DFT results

Compound; Case; Method; Remark; Ionization potential [eV]
NbMo₂ReS₈; nanosheet; PBE; -; 5.49
MgB2H8; sheet; r2SCAN; -; 8.97
MgZnAsCl; nanosheet, +1% in-plane biaxial strain; PBE+U; doubtful; 4.94
SnO; nanosheet; HSE06; -; 5.97
BAs; nanosheet; HSE06@PBE; -; 5.11
NiI₂; nanosheet; PBE; -; 5.29
BN; nanosheet; HSE06; -; 6.64
In₅GaTe₂Se₄; nanosheet; PBE; doubtful; 5.50